At the HSE06@PBE level, a 2D form of ReWNbS$_{6}$ (+3.6% biaxial strain in its plane) shows an IP of 5.7 eV.